DFT results

[r2SCAN + spin-orbit coupling] Ba2LuRuO6 [Fm-3m]: orbital moments (spins along c, Ru) = -0.022 μB, orbital moments (spins along a, Ru) = -0.020 μB
[r2SCAN + spin-orbit coupling] Hf₂Co₃Sn₂ [R3m]: magnetic anisotropy constant = 0.17 MJ/m³, magnetic anisotropy energy = 0.041 meV per magnetic atom
[r2SCAN+rVV10] CaOsBr₆ [C2/m]: field gradient Vzz (Os) = -36.4 ×10²¹ V/m², field gradient's asymmetry (Os) = 0.06
[r2SCAN with HSE06 band edges] Ba₄Ti₃O₁₀ [Fmm2], Al on the Ti site, 8c site at fractional coordinates (0, 0.14, 0.49), growth optimized for forming this defect: formation energy with Fermi level in mid gap = 0.51 eV